an isolated Ta adatom at the B-type step (triangular microfacet) on Cu(111) was studied in transition-state theory on RPBE with r2SCAN+rVV10's prefactor (remark: the same calculation in r2SCAN+rVV10 missed its lab check on barriers; the adatom is metastable, as it's lower once it enters or rearranges the surface; functionals disagree on its spin), where its downhill hop rate across the step edge, per path, 25 °C equals 0.00020 s⁻¹, its downhill hop rate across the step edge, per path, 100 °C equals 0.31 s⁻¹, its downhill hop rate across the step edge, per path, 250 °C equals 1300 s⁻¹ and its downhill hop rate across the step edge, per path, 400 °C equals 140000 s⁻¹.
a single Rh adatom at a B step (with a triangular microfacet), with Al in every second site of its edge, of Rh(111) was studied in transition-state theory on RPBE with PBEsol's prefactor (remark: the same calculation in r2SCAN+rVV10 missed its lab check on barriers; the adatom is metastable, as it's lower once it enters or rearranges the surface; the added element's arrangement is assumed), where its downhill hop rate across the step edge, per path, 25 °C equals 10 s⁻¹, its downhill hop rate across the step edge, per path, 100 °C equals 1900 s⁻¹, its downhill hop rate across the step edge, per path, 250 °C equals 760000 s⁻¹ and its downhill hop rate across the step edge, per path, 400 °C equals 2.1e+07 s⁻¹.